Simulation summary

Calculations on a (021)-oriented orthorhombic NO₂F surface [Cmcm] with r²SCAN+rVV10 yield a surface energy γ of 0.11 J/m2.
With r²SCAN+rVV10, we obtain for the (101) surface of KBa3Hf2Nb2O12 [P4/mmm] a surface energy γ of 1.54 J/m2.